DFT results

When Al on Mg's site in MgGeP2 [I-42d] is calculated with HSE (remark: further charges may be stable), the (+/0) level relative to the valence band maximum is 2.06 eV and the donor ionization energy (+/0) is 0.04 eV.
We ran HSE on a (110) slab of orthorhombic BaGa2B2O7 [Cmcm] (terminated by O over GaO2, from the bulk band edges) and found that its VBM depth below vacuum is 7.7 eV.
When monoclinic In2Ta3Cl9 [C2/m] is calculated with r²SCAN+rVV10, the V/N is 25 A^3/atom.
When a (001) slab of orthorhombic BaBi2S4 [Cmcm] (terminated by S over Bi, from the bulk band edges) is calculated with HSE, the conduction band minimum below the vacuum level is 4.5 eV.
We ran PBE0 on Ta substituting for Hf adjacent to S substituting for O (Ta_{Hf}–S_{O}) in monoclinic HfO2 [P2_1/c] (remark: the host may rearrange around S_O–Ta_Hf(+7); S_O–Ta_Hf(+7) may not be converged; S_O–Ta_Hf(+5) may not be converged; the host may rearrange around S_O–Ta_Hf(+5); a level of S_O–Ta_Hf may be missing) and found that its (7+/5+) level relative to the valence band maximum is 1.18 eV.
When La substituting for Sr (La_{Sr}) in tetragonal Sr2GaTaO6 [I4/m] is calculated with r²SCAN with HSE06 band edges (remark: further charges may be stable), the (+/0) level relative to the valence band maximum is 4.87 eV and the donor ionization energy (+/0) is 0.79 eV.
When a self-trapped hole in beta-Ga2O3 [C2/m] is calculated with r²SCAN, the E_ST is 0.67 eV, the level energy relative to the VBM (E − E_VBM) is 1.88 eV, the distortion energy E_dist is 1.21 eV and the activation energy for hopping is 0.07 eV.
When monoclinic BaV2F12 [C2] is calculated with HSE, the theoretical bandgap in the monolayer limit is 5.00 eV.
When a (010) slab of triclinic CuPO3F [P-1] (terminated by half a plane of O over CuO, F, P, O, half a plane of O and F, from the bulk band edges) is calculated with HSE, the conduction band minimum below the vacuum level is 4.5 eV.
We ran r²SCAN on a (001) slab of monoclinic Na3GaS3 [P2_1/c] (terminated by S over Na) and found that its surface formation energy is 0.3 J/m².
When a (011) slab of monoclinic CaAlF5 [P2_1/c] (terminated by F over 2 F and Al) is calculated with r²SCAN, the perpendicular relaxation of the outermost fluorine atoms away from the slab's central plane is -0.33 angstrom.
When the (110) surface of K3H5P4O14 [C2/c] (ending in H (out of KHPO2) over half a plane of O, HPO, K, O, O, O, half a plane of O, HPO, KPO2 (out of KHPO2) and O) is calculated with r²SCAN, the bulk CBM minus lowest unoccupied surface-state energy is 0.18 eV and the directionally averaged tensile surface stress is 0.2 N/m.